Simulation summary

In-Ga-O in the amorphous phase (In:Ga at. ratio 2:1), O atom (neighbours Ga at 2.02 Å (which has 5 O), Ga at 2.02 Å (5 O), In at 2.11 Å (5 O), In at 2.36 Å (6 O); 3.03 Å from the defect) at an O vacancy (charge 0; the missing O was bonded to 2 In and 2 Ga; nearest metals In at 1.8 Å, Ga at 1.8 Å, In at 2.1 Å, Ga at 2.3 Å and Ga at 3.7 Å) | HSE06 on r2SCAN geometries (remark: such values missed their lab check; a learned potential made the glass) | oxygen-17 quadrupolar coupling C_Q: -2.43 MHz | asymmetry parameter η of the electric field gradient tensor: 0.60
quartz (silica) in #154, Ge-K pair (Ge(Si)–K(i)), charge 0, spin 1/2, about C1 symmetry, nucleus: O with 2 Si at 1.60 to 1.63 Å, 4.32 Å from the atom with the most spin | DFT-HSE06 (remark: this charge is never the stable one) | site-projected net spin of p character (PAW sphere): 0.007 electrons
tetragonal (P42/nmc) ZrO2 doped with 6.25 at.% Sn (cation basis), clamped to the polar phase's (111) plane at +2% biaxial strain, in its own lowest orientation, one quasi-random Zr30Sn2O64 cell | DFT (LDA) (remark: not checked against measurements; the tetragonal cell is distorted, and is tetragonal only on average) | shortest pseudocubic lattice parameter: 5.064 Å | intermediate pseudo-cubic cell parameter: 5.069 Å | largest of the three pseudocubic cell lengths: 5.185 Å
3C-silicon carbide, V(Si)-mediated Sb(Si) diffusion, path: the lowest for long-range travel, charge +1 | DFT-r2SCAN (remark: not checked against measurements) | lowest eigenvalue of the saddle-point elastic dipole tensor relative to the orientation-averaged ground state (positive for lattice expansion): 5.2 eV | ΔP_2 (ΔP_1 ≤ ΔP_2 ≤ ΔP_3), principal values of the saddle-point elastic dipole minus the orientation-averaged ground-state dipole, positive = expansive: 11.7 eV | max. principal value of the migration dipole tensor, transition state minus orientational average of the ground state (> 0 for expansion): 31.5 eV
2H-molybdenum diselenide, Cd dopant on a Mo site (Cd(Mo)) | DFT-HSE06 (remark: a charge may not be stable) | 0–0 transition energy for hole capture starting from charge state -2: 1.13 eV | relaxation energy for hole capture in charge state -2: 0.03 eV | PL peak position for radiative hole capture by the -2 charge state: 1.10 eV | luminescence band width at 300 K for capture of a hole by the defect with charge -2: 0.09 eV
gas-phase dissociative ionization e⁻ + SbMe2(NHtBu) → SbMe2 + NHtBu⁺ (rearranged) + 2 e⁻ | CCSD(T)//ωB97X-D3(BJ) (remark: not checked against measurements) | E_th (thermochemical, 0 K): 7.63 eV
freestanding ZrO2 membrane with (112) faces and 8 cation layers, derived from the tetragonal P42/nmc polymorph, indexed on a 3.6 × 3.6 × 5.2 Å cell, with 5 H2O taken up on each face per 37 Å² cell | LDA on r2SCAN+rVV10 geometries (remark: the same calculation in r2SCAN+rVV10 missed its lab check; the bare film is only metastable; it may have no barrier to the lower form; only metastable) | energy of adsorption on the initially bare film, per H2O (negative when energetically favoured): -1.490 eV
iPrOH adsorbed on amorphous HfO2 with 6.7 F per nm², coverage 0.84 per nm², intact | HSE06-D3//r2SCAN+rVV10 (remark: not checked against measurements; one small patch, and a learned potential made the glass; the surface is metastable, as it has a lower form; a bond of the surface opens) | E_slab+ads − E_slab − E_ads,free: -1.63 eV